Within PBEsol, rhombohedral Mo<sub>2</sub>Ti<sub>2</sub>C<sub>3</sub> (R3m, no. 160) ((0001) in-plane biaxial strain of +2%) is found to have a lattice constant a of 3.077 Å, a lattice constant c of 29.33 Å, a density of 6.703 g/cm³, a mean distance to the nearest neighbour of 2.128 Å, a shortest distance from Mo to its first shell of neighbours of 2.152 Å and a longest distance from Mo to its first shell of neighbours of 2.225 Å.